{"compound": "cyclo[CH₂CH₂CH₂CHCH] adsorbate on the Al-terminated (101̄1) surface of Ni₂Al₃", "method": "rev-vdW-DF2", "adsorption zero-point energy difference, adsorbed minus free state [eV]": -0.01, "net atoms-in-molecules (AIM) charge of the adsorbate [e]": -1.38, "work function change upon adsorption at one adsorbate per 1.21 nm² [eV]": 0.02, "top harmonic vibrational frequency of the adsorbed species [cm⁻¹]": 2975}